When H2O adsorbed on a full inhibitor layer of bis(dimethylamino)dimethylsilane (bound by SiMe2(NMe2)2 + H* → SiC4H12N* + C2H7N; 0.7 per nm²) on methylated amorphous SiO2 with 2.8 Si-CH3/nm² and 1.4 OH/nm² (model of SiOCH) (supercell area of 1.45 nm²) is calculated with transition-state theory on HSE06-D3(BJ)//r2SCAN+rVV10 (remark: r2SCAN+rVV10 missed its lab check on layers' densities and losses; one patch of a glass that a learned potential made; the slab may have a lower form), the Arrhenius activation energy for molecular desorption (250 °C) is 0.19 eV, the common logarithm of k_des in s⁻¹ for the molecularly adsorbed species leaving intact at 150 °C is 12.3, the common logarithm of k_des in s⁻¹ for the molecularly adsorbed species leaving intact at 250 °C is 12.7, the common logarithm of k_des in s⁻¹ for the molecularly adsorbed species leaving intact at 350 °C is 13.0 and the common logarithm of k_des in s⁻¹ for the molecularly adsorbed species leaving intact at 450 °C is 13.2.